Simulation summary

| Compound | Space group | Case | Method | Remark | Calculated band gap [eV] |
|---|---|---|---|---|---|
| BiSr5PO2 | Cm, no. 8 | - | HSE06 hybrid DFT | - | 1.7 |
| Mg2CdI6 | C2/m | - | DSH | - | 4.5 |
| Y5Ti3N8 (yttrium titanium nitride) | R-3m, no. 166 | uniaxially strained by -0.8% along [1-100] | r2SCAN meta-GGA | - | 0.0 |
| Sr3CdPtO6 (strontium cadmium platinum oxide) | R-3c, no. 167 | - | GW (G0W0@r2SCAN) | - | 3.5 |
| V6WMo intermetallic | P4/mmm, no. 123 | - | DFT-LDA | - | 0.0 |
| Ta4Nb5 intermetallic | P-3m1, no. 164 | - | r2SCAN+SOC | - | 0.0 |
| NiFe | R-3m | - | DFT (PBEsol) | - | 0.0 |
| KCo2S2 (potassium cobalt sulfide) | I4/mmm, no. 139 | - | HSE06 hybrid DFT | - | 0.0 |
| HfRuGe (hafnium ruthenium germanide) | P-6m2, no. 187 | fixed NbRuGe cell | HSE06 hybrid DFT | - | 0.0 |
| AuC2N3 | Cmcm, no. 63 | - | HSE06 hybrid DFT | - | 3.4 |
| orthorhombic perovskite NbKO3 | - | +3% shear deformation between [001] and [100] | HSE06 hybrid DFT | doubtful: the cells may differ in a second way, such as a distortion that only some of them made, so their differences needn't come from the stated change | 3.7 |
| Pd5Cu4 intermetallic | I4/mmm, no. 139 | +2% (100) biaxial strain, out-of-plane dimension fixed | r2SCAN meta-GGA | - | 0.0 |